Computed values

| crystal | space group | system | theory | remark | result |
|---|---|---|---|---|---|
| Ga2RuCa | Pnma, orthorhombic | - | PBEsol | - | θD from elastic constants 295.4 K |
| RhAuGeSe4 | Imma, orthorhombic | - | HSE06 | - | heat of formation -0.39 eV atom⁻¹ |
| Ti3NSe | Cmcm | Br substituting for Se, 1 in 6 | MS-PBEl | - | electronic DOS in a window of about ±0.4 eV centered on the Fermi energy 0.600 states/eV per atom |
| Al6Fe | Cmcm, orthorhombic | tin-for-iron substitution (Sn_Fe), Sn doping level: 25% | PBEsol | - | electronic DOS in a window of about ±0.4 eV centered on the Fermi energy 0.439 states/eV per atom |
| SbSeCl | C2/m | sheet, 2 layers | rVV10 | - | ionisation energy 6.12 eV |
| ordered Cd0.8Hg0.2Se(100) surface | I-4m2, tetragonal | 6.5 Å slab | HSE06 | - | calculated direct band gap 2.008 eV |
| ordered Cd0.875Zn0.125S0.625Se0.375 | P3m1, trigonal | neutral antisite sulfur on the selenium sublattice (S_Se) (site 3 of 3), supercell size: 48 atoms, reference: pure elements | HSE06 | doubtful: it includes the strain energy of another functional's geometry | energy of formation -0.11 eV |
| V2MoMn | P4/mmm | - | SOGGA | - | electronic DOS in a window of about ±0.4 eV centered on the Fermi energy 0.637 states/eV per atom |
| Al3CoTi4(010) surface | Cm, monoclinic | 6.0 Å slab | r²SCAN+rVV10 | - | electronic DOS in a window of about ±0.2 eV centered on the Fermi energy 0.903 states/eV per atom |
| Sc5GeS5 | - | slab model of the (100) surface, approximately 11 Å thick, indexed in the unit cell of the ordered structure | PBEsol | - | work function φ 3.75 eV |
| Ir2NbTiY(100) surface | I-4m2, tetragonal | 4.3 Å slab | r²SCAN+SOC | - | electronic DOS in a window of about ±0.2 eV centered on the Fermi energy 0.821 states/eV per atom |
| Au3Ag2Zn2 | C2/m | (001) surface, 18.9 Å film | HISS | - | electronic DOS in a window of about ±0.2 eV centered on the Fermi energy 0.257 states/eV per atom |